When a S atom occupying a N lattice site (S_N) (site 5 of 8) in SnGe₄SiN₈ [No. 6] (6.25% S) is calculated with DFT-LDA, the theoretical maximum bandgap in the neighbourhood of the Fermi energy is 1.400 eV and the theoretical highest occupied to lowest unoccupied eigenvalue gap is 0.000 eV.

We ran r2SCAN meta-GGA on PtNiGe₂ [No. 31] and found that its volume is 15.0 Å^3/atom.

When a nanosheet of vanadium(III) oxide bromide is calculated with HSEsol, the maximum site-projected spin moment is 1.874 Bohr magnetons.

When the (11-20) surface of BeZn2SSe2 [P3m1] (3.8 Å film) is calculated with r2SCAN meta-GGA, the VBM depth below vacuum is 6.43 eV.

We ran r2SCAN meta-GGA on InAl₂N₃ [No. 156] and found that its ΔHf is -0.99 eV/atom.

When Si4Ge3Sn [P3m1] is calculated with DFT (PBEsol), the cell length a is 3.974 angstrom and the unit-cell edge length c is 13.23 angstrom.

When a Sn atom occupying a vanadium lattice site (Sn_V) in tetragonal lanthanum orthovanadate [No. 141] (1 in 6) is calculated with DFT (PBE) (remark: doubtful), the total spin magnetic moment of the cell is 0.994 Bohr magnetons.

When the neutral O vacancy (V_O) in dolomite-type BaB₂TiO₆ (30-atom cell) is calculated with r2SCAN meta-GGA, the theoretical maximum bandgap in the neighbourhood of the Fermi energy is 1.423 eV and the theoretical highest occupied to lowest unoccupied eigenvalue gap is 1.423 eV.